formula & method & remark & thermochemical threshold energy at 0 K [eV] \\
\hline
gas-phase dissociative ionization e⁻ + PtMe3(OH) → PtMe3 + OH⁺ + 2 e⁻ & B2GP-PLYP-D3(BJ)//ωB97X-D3(BJ) & not checked against measurements & 16.09 \\